Task: estimate the r2SCAN with HSE06 band edges result for Mo on As's site in Ca2BiO2(AsO4) (space group Cmc21).
Answer: full width at half maximum of the emission band at room temperature for hole capture at charge 0 0.77 eV

Task: estimate the HSE06 result for the orthorhombic Rb₃PO₄(011) surface (space group Pnma) (top layer Rb, then Rb and O, from the bulk band edges).
Answer: conduction band minimum below the vacuum level -0.8 eV

Q: What does r2SCAN with HSE06 band edges give for F on Se's site in Cu2ZnSnSe3S (space group P1) (site 1a at 0.16 0.64 0.78, in the growth that favours it most) (remark: further charges may be stable)?
A: The E_form at the VBM (q = +1) is 0.81 eV, the E_form at the VBM (q = 0) is 1.51 eV and the E_form at the VBM (q = -1) is 2.03 eV.

Task: estimate the HSE06 result for the (110) surface of Zn2SnGeN4 (space group I-4) (ending in N over ZnSn, from the bulk band edges).
Answer: valence band maximum below the vacuum level 6.2 eV

Task: estimate the r2SCAN with HSE06 band edges result for Cl on O's site in Ag10Si4O13 (space group P-1) (site 2i at 0.18 0.12 0.22, in equilibrium with the phases into which the crystal would decompose).
Answer: E_form at the VBM (q = +1) 1.26 eV and E_form at the VBM (q = 0) 2.84 eV

Q: What does r2SCAN+rVV10 give for monoclinic HgAs₂S₄ (space group C2/m)?
A: The layer thickness between outermost atomic planes is 3.94 Å, the repeat distance per layer in the bulk is 5.91 Å and the minimum interlayer atom–atom distance is 3.20 Å.

Task: estimate the r2SCAN result for La hopping between interstitial positions in zinc blende GaAs (space group F-43m) (q=+3).
Answer: ΔEm for 3D migration 1.29 eV

Q: What does r2SCAN with HSE06 band edges give for a F-on-O substitution (F_O) in monoclinic WRb₂O₄ (space group C2/m) (site 4i at 0.41 0 0.65, in the growth that favours it most)?
A: The E_form at the VBM (q = +1) is -2.23 eV, the E_form at the VBM (q = 0) is 1.69 eV and the E_form at the VBM (q = -1) is 6.98 eV.

Q: What does HSE06 give for C on O's site next to Hf on In's site in bixbyite In2O3 (space group Ia-3) (remark: C_O–Hf_In(+2) has rearranged away from the named sites)?
A: The spin magnetic moment in the +2 charge state is 1 Bohr magnetons.

Task: estimate the HSE06 result for the Hf-Al pair (Hf_In–Al_Zn) in monoclinic ZnGaInO₄ (space group P2/m) (an ordered alloy).
Answer: spin magnetic moment in the +2 charge state 0 Bohr magnetons

Q: What does r2SCAN give for the cubic Ru₂TiSc(100) surface (space group Fm-3m) (top layer half a layer of Ru, then ScTi)?
A: The mean tensile surface stress (τ11 + τ22)/2 is 1.6 N/m.

Q: What does r2SCAN+rVV10 with HSE06 band edges give for a vanadium-on-Sn substitution in stannite SnCdAg₂S₄ (in the growth that favours it most)?
A: The E_form (EF at midgap) is 0.80 eV.